Calculated properties

Compound  Space group  Theory  Result
Ag3InTiS4  P-43m  r²SCAN+rVV10 shifted to the HSE06 gap  α at 589 nm (direct transitions only) 0.00 per μm; photovoltaic efficiency limit of a 0.5 μm film from direct optical transitions 5.7 %
double half-Heusler Ti2FeNiSb2  I-42d  r2SCAN meta-GGA  Ti–Fe nearest-neighbor distance 2.51 Å; Ni–Sb nearest-neighbor distance 2.54 Å
Zr6NiSb2  P-62m  r2SCAN meta-GGA  Sb quadrupolar coupling constant CQ (absolute value) 22.4 MHz; highest zero-field quadrupole resonance frequency of the Sb nuclei 6.71 MHz
C22H24Cd2N10O12S2  P-1  r²SCAN+rVV10  main component Vzz of the EFG tensor at Cd -4.62 ×10²¹ V/m²; EFG asymmetry (Cd) 0.04; main component Vzz of the EFG tensor at S -21.9 ×10²¹ V/m²; EFG asymmetry (S) 0.77; S quadrupolar coupling constant CQ (absolute value) 36.8 MHz; highest zero-field quadrupole resonance frequency of the S nuclei 20.1 MHz